DFT results

Q: What does LAK on r2SCAN geometries give for an O atom (bonded to 2 In and 1 Ga; 3.05 Å from the defect) at an O vacancy holding two H (charge +2; as one H on metal and a hydroxyl; the missing O was bonded to 4 In; nearest metals In at 2.1 Å, In at 2.2 Å, In at 2.5 Å, In at 2.6 Å and Ga at 3.6 Å) in amorphous In-Ga oxide (In:Ga = 2:1) (remark: such values missed their lab check; a learned potential made the glass)?
A: The quadrupole coupling C_Q of ¹⁷O is -4.03 MHz.

Task: estimate the DFT (LDA) result for B3 (zinc blende) Zn0.67Mg0.33O containing 8.33 at.% substitutional Li (cation-site basis) and 4.17% compensating V_O (O-site basis) (zero pressure, one Zn28Mg16Li4O46 SQS) (remark: the same calculation in HSE06 missed its lab check).
Answer: calculated band gap (counting any defect levels) 1.43 eV

Task: estimate the DD-PBE0 on r2SCAN geometries result for an extra Ir atom in amorphous SiOCN with 11% H (charge 0, mean over cells' lowest sites) (remark: not checked against measurements; the glass is a bond-switching model).
Answer: solution energy (against a free Ir atom) -3.64 eV

Q: What does HSE06 on r2SCAN geometries give for the metal atom (of those within 4 Å) whose 1s level changes most at an O vacancy (charge +2) in non-crystalline InGaZnO4 formed by cooling at 3 kelvin per picosecond (remark: such values missed their lab check; a learned potential made the glass; some sites aren't minima in HSE06; most sites include a lasting rearrangement of the glass)?
A: The size of the quadrupole coupling C_Q of ⁷¹Ga (mean over 11 sites where that is Ga) is 40.6 MHz, the size of the quadrupole coupling C_Q of ⁷¹Ga (lowest of 11 sites where that is Ga) is 11.1 MHz, the size of the quadrupole coupling C_Q of ⁷¹Ga (highest of 11 sites where that is Ga) is 68.4 MHz, the scatter (1σ) of the size of the quadrupole coupling C_Q of ⁷¹Ga (over 11 sites where that is Ga) is 21.0 MHz, the size of the quadrupole coupling C_Q of ⁷¹Ga (mean over the 4 sites where it's bonded to 3 O) is 65.4 MHz and the size of the quadrupole coupling C_Q of ⁷¹Ga (mean over the 5 sites where it's bonded to 4 O) is 25.6 MHz.